Simulation summary

We ran r²SCAN shifted to the HSE06 gap on La3As2O7Cl (P4_2/mnm, #136) and found that its direct optical absorption onset E_onset at 1 μm⁻¹ is 4.81 eV, its calculated excess of the optical onset over the energy gap is 0.47 eV, its direct optical absorption onset E_onset at 10 μm⁻¹ is 5.04 eV, its direct absorption coefficient at 589 nm is 0.00 per μm and its ideal solar cell efficiency for a 0.5 μm thick absorber with direct absorption only is 0.0 %.